DFT results

formula & symmetry & system & theory & remark & result \\
\hline
Ge₄Se₃S & P1̄ & chromium at the germanium position (Cr_Ge), an ordered alloy, on the 2i site with 1 S + 2 Se neighbours at a mean 2.53 Å & r2SCAN+rVV10 & - & Q_Bader(Cr), q = +1 1.21 e; Q_Bader(Cr), q = 0 1.09 e; Q_Bader(Cr), q = -1 0.94 e \\
alpha-AlF3 & R-3c & interstitial Cr & r²SCAN & the guest may have taken a host atom's site; may be far off, from a poor partition & Q_Bader(Cr), q = -1 0.59 e \\